formula & system & theory & remark & initial-state O 1s binding-energy shift (relative to its element's mean in the defect-free film) [eV] & initial-state O 1s binding-energy shift (relative to the same atom without the defect) [eV] \\
\hline
amorphous InGaZnO4 & O atom (bonded to 2 In and 1 Zn; 3.02 Å from the defect) at interstitial H (charge -1; as a hydroxyl; nearest metals Ga at 2.5 Å, In at 2.6 Å, Zn at 2.8 Å, Zn at 2.9 Å and In at 3.1 Å) & r2SCAN & not checked against measurements; a learned potential made the glass; it may ionize in a larger cell; metals trap two of the electrons, and in HSE06 such forms are almost never as stable as charge +1; without the cell's charged background, about 0.2 eV higher per unit of positive charge; with the core hole its sign may differ & -0.60 & -0.14 \\